First-principles data

r2SCAN gives RbPbFeF5 (Imma) a largest spin moment on one atom of 4.100 μB.